Simulation summary

Within PBEsol (partly with r2SCAN force constants) + T-matrix, a tantalum dopant on an aluminum site (TaAl) in 2H-aluminum nitride (charge state +1, 1 unpaired electron) (remark: not checked against measurements; the defect's scattering is probably a little low; a charged defect's resonance can depend on the cell's size; leaves out scattering by the defect's spin or reorientation; from a small supercell, whose images affect the defect strongly; the force constants are rough; sensitive to a small gap between the defect's levels) is found to have a minimum resonant phonon-scattering frequency, sharp or broad, from the phase shifts δ(ω) of 2.5 THz.